* the Σ3 (771)/(113)[1-10] asymmetric tilt grain boundary in fcc Ag: r2SCAN meta-GGA minimum Ag-Ag internuclear distance 2.79 Å